[HSE06 on r²SCAN geometries] amorphous In-Zn oxide (In:Zn = 1:3), Zn atom (bonded to 4 O; 3.79 Å from the defect) at an O vacancy holding one H (charge +1; as H on metal; the missing O was bonded to 1 In and 3 Zn; nearest metals Zn at 2.0 Å, Zn at 2.1 Å, In at 2.4 Å, Zn at 2.8 Å and Zn at 3.4 Å) (remark: such values missed their lab check; a learned potential made the glass): quadrupole coupling C_Q of ⁶⁷Zn = 23.7 MHz
[r2SCAN] amorphous In-Ga-Zn oxide (In:Ga:Zn = 2:1:3), Zn atom (bonded to 5 O; 2.62 Å from the defect) at interstitial H (charge +1; as a hydroxyl; nearest metals Ga at 2.4 Å, Zn at 2.6 Å, Zn at 2.7 Å, In at 2.7 Å and Ga at 3.0 Å) (remark: such values missed their lab check; a learned potential made the glass; the sign means little, as η is near 1): quadrupole coupling C_Q of ⁶⁷Zn = 21.8 MHz, field-gradient asymmetry η = 0.96
[LAK on r²SCAN geometries] a-InZnO (In:Zn = 1:5), Zn atom (bonded to 4 O; 3.08 Å from the defect) at interstitial H (charge -1; as a hydroxyl; nearest metals Zn at 2.4 Å, Zn at 2.6 Å, Zn at 2.7 Å, Zn at 2.9 Å and Zn at 3.0 Å) (remark: such values missed their lab check; a learned potential made the glass; it may ionize in a larger cell; metals trap two of the electrons, and in HSE06 such forms are almost never as stable as charge +1): quadrupole coupling C_Q of ⁶⁷Zn = -26.9 MHz
[HSE06 on r²SCAN geometries] a-InGaZnO4 model prepared by cooling at 3 K/ps, Zn atom (bonded to 4 O; 3.00 Å from the defect) at interstitial H (charge -1; as H on metal; nearest metals Zn at 1.6 Å, Ga at 1.7 Å, Zn at 3.0 Å, Ga at 3.2 Å and In at 3.3 Å) (remark: such values missed their lab check; a learned potential made the glass; usually not the lowest form at this charge): quadrupole coupling C_Q of ⁶⁷Zn = 27.3 MHz
[r²SCAN with semicore states] amorphous In-Zn oxide (In:Zn = 1:2), Zn atom (bonded to 4 O at 1.89 to 2.07 Å), defect-free, quenched sample 6 (remark: such values missed their lab check; a learned potential made the glass): quadrupole coupling C_Q of ⁶⁷Zn = 27.1 MHz
[r2SCAN] a-InZnO (In:Zn = 2:1), Zn atom (neighbours O at 1.89, 2.00, 2.23 and 2.30 Å; H at 1.74 Å; nearest metal In at 3.11 Å; 1.74 Å from the defect) at an O vacancy holding one H (charge +1; as H on metal; the missing O was bonded to 4 In and 1 Zn; nearest metals Zn at 2.1 Å, In at 2.3 Å, In at 2.3 Å, In at 2.5 Å and In at 2.7 Å) (remark: such values missed their lab check; a learned potential made the glass): quadrupole coupling C_Q of ⁶⁷Zn = -27.2 MHz, field-gradient asymmetry η = 0.64
[LAK on r²SCAN geometries] a-GaZnO (Ga:Zn = 1:1), Zn atom (neighbours O at 2.07, 2.10, 2.10 and 2.27 Å; H at 1.66 Å; nearest metal Ga at 3.04 Å; 1.66 Å from the defect) at interstitial H (charge -1; as H on metal; nearest metals Zn at 1.7 Å, Zn at 1.7 Å, Ga at 3.1 Å, Ga at 3.2 Å and Ga at 3.4 Å) (remark: such values missed their lab check; a learned potential made the glass; usually not the lowest form at this charge): quadrupole coupling C_Q of ⁶⁷Zn = -13.1 MHz, field-gradient asymmetry η = 0.39
[r2SCAN] a-GaZnO (Ga:Zn = 2:1), Zn atom (neighbours O at 1.96, 2.00 and 2.14 Å; H at 1.63 Å; nearest metal Ga at 2.86 Å; 1.63 Å from the defect) at an O vacancy holding one H (charge +1; as H on metal; the missing O was bonded to 2 Ga and 2 Zn; nearest metals Zn at 1.9 Å, Ga at 1.9 Å, Zn at 2.4 Å, Ga at 2.4 Å and Zn at 3.4 Å) (remark: such values missed their lab check; a learned potential made the glass): quadrupole coupling C_Q of ⁶⁷Zn = 23.9 MHz, field-gradient asymmetry η = 0.36
[LAK on r²SCAN geometries] a-GaZnO (Ga:Zn = 1:5), Zn atom (bonded to 3 O; to 4 O without the defect; 2.53 Å from the defect) at an O vacancy (charge +2; the missing O was bonded to 1 Ga and 3 Zn; nearest metals Zn at 2.3 Å, Zn at 2.4 Å, Zn at 2.5 Å, Ga at 3.1 Å and Zn at 3.4 Å) (remark: such values missed their lab check; a learned potential made the glass; includes a lasting rearrangement of the glass): quadrupole coupling C_Q of ⁶⁷Zn = 60.1 MHz
[HSE06 on r²SCAN geometries] a-InZnO (In:Zn = 5:1), Zn atom (bonded to 4 O; 2.30 Å from the defect) at interstitial H (charge +1; as a hydroxyl; nearest metals Zn at 2.3 Å, In at 2.4 Å, In at 2.4 Å, In at 2.6 Å and In at 3.7 Å) (remark: such values missed their lab check; a learned potential made the glass): quadrupole coupling C_Q of ⁶⁷Zn = 26.7 MHz
[HSE06 on r²SCAN geometries] In-Ga-Zn oxide (amorphous, 3:1:1 metal atomic ratio), Zn atom (bonded to 4 O; 2.76 Å from the defect) at interstitial H (charge -1; as a hydroxyl; nearest metals Ga at 2.5 Å, In at 2.6 Å, In at 2.7 Å, Zn at 2.8 Å and In at 2.8 Å) (remark: such values missed their lab check; a learned potential made the glass; it may ionize in a larger cell; metals trap two of the electrons, and in HSE06 such forms are almost never as stable as charge +1): quadrupole coupling C_Q of ⁶⁷Zn = -20.8 MHz
[r2SCAN] amorphous In-Ga-Zn oxide (In:Ga:Zn = 2:1:2), Zn atom (with a share of the trapped electrons; neighbours O at 1.94, 2.04 and 2.06 Å; nearest metal Zn at 2.44 Å; 4.71 Å from the defect) at interstitial H (charge -1; as a hydroxyl; nearest metals Zn at 2.6 Å, In at 2.6 Å, In at 2.9 Å, In at 2.9 Å and In at 3.0 Å) (remark: such values missed their lab check; a learned potential made the glass; it may ionize in a larger cell; metals trap two of the electrons, and in HSE06 such forms are almost never as stable as charge +1): quadrupole coupling C_Q of ⁶⁷Zn = -16.0 MHz, field-gradient asymmetry η = 0.62
[HSE06 on r²SCAN geometries] amorphous In-Ga-Zn oxide (In:Ga:Zn = 1:2:1), Zn atom (neighbours O at 1.94, 2.00 and 2.13 Å; H at 1.54 Å; nearest metal Zn at 2.83 Å; 1.54 Å from the defect) at an O vacancy with one H 3.9 Å away (charge -1; as H on metal; the missing O was bonded to 2 Ga and 1 Zn; the metals nearest to the vacant site are Ga at 1.3 Å, Ga at 2.1 Å, In at 2.1 Å, Ga at 3.3 Å and Ga at 3.4 Å) (remark: such values missed their lab check; a learned potential made the glass; metals trap two of the electrons, and in HSE06 such forms are almost never as stable as charge +1; the sign means little, as η is near 1): quadrupole coupling C_Q of ⁶⁷Zn = -28.6 MHz, field-gradient asymmetry η = 0.97
[r2SCAN] In-Ga-Zn oxide (amorphous, 4:1:1 metal atomic ratio), Zn atom (bonded to 4 O; 3.87 Å from the defect) at an O vacancy holding one H (charge +1; as H on metal; the missing O was bonded to 2 In, 1 Ga and 1 Zn; nearest metals Ga at 1.6 Å, Zn at 2.1 Å, In at 2.4 Å, In at 2.5 Å and Ga at 3.2 Å) (remark: such values missed their lab check; a learned potential made the glass): quadrupole coupling C_Q of ⁶⁷Zn = -20.6 MHz, field-gradient asymmetry η = 0.71
[HSE06 on r²SCAN geometries] In-Ga-Zn oxide (amorphous, 1:1:2 metal atomic ratio), Zn atom (bonded to 3 O and 1 H; to 4 O without the defect; 1.71 Å from the defect) at an O vacancy holding one H (charge -1; as H on metal; the missing O was bonded to 1 In and 3 Zn; nearest metals Zn at 1.7 Å, In at 1.8 Å, Zn at 2.2 Å, Zn at 2.5 Å and Zn at 3.5 Å) (remark: such values missed their lab check; a learned potential made the glass; it may ionize in a larger cell; metals trap two of the electrons, and in HSE06 such forms are almost never as stable as charge +1): quadrupole coupling C_Q of ⁶⁷Zn = 31.2 MHz
[r2SCAN] amorphous Ga-Zn oxide (Ga:Zn = 1:2), Zn atom (bonded to 3 O and 1 H; to 4 O without the defect; 1.97 Å from the defect) at an O vacancy holding two H (charge 0; as two H on metals; the missing O was bonded to 1 Ga and 3 Zn; nearest metals Ga at 1.8 Å, Zn at 2.1 Å, Zn at 2.2 Å, Zn at 3.1 Å and Zn at 3.2 Å) (remark: such values missed their lab check; a learned potential made the glass; includes a lasting rearrangement of the glass): quadrupole coupling C_Q of ⁶⁷Zn = 40.5 MHz, field-gradient asymmetry η = 0.63